Simulation summary

Compound; Space group; System; Theory; Remark; Formation enthalpy [eV/atom]
HfTaSi3C5; Cm, no. 8; -; SevenNet-l3i5 (machine-learned potential); -; -0.11
TiAlCu3; R-3m, no. 166; R-3m order with 57% unlike pairs; SevenNet-0 (machine-learned potential); -; -0.22
ScGa2Al4P7; Imm2; -; r²SCAN; -; -0.71
Ge2Si7C; Imm2; -; vdW-DF2; -; 0.22
ZrGe2SSe5; Cm, no. 8; -; rev-vdW-DF2; -; -0.50
Cr2Te; Cmcm, no. 63; -; r²SCAN; doubtful: it includes the strain energy of another functional's geometry; 0.26
NbCoAl5; P4/mmm; -; GGA-PBEsol; -; -0.37
V5Fe; Cmmm, no. 65; -; PET-OMat-S (machine-learned potential); -; -0.11